Computed values

- Al4Zn2Si5O18 [Cccm]: Boltzmann equation in r2SCAN ratio of coherence conductivity κc to total lattice thermal conductivity κL at room temperature (BTE with the r2SCAN functional) 21.29 %, average phonon linewidth-to-frequency ratio at room temperature from the Boltzmann transport equation with r2SCAN 1.95 %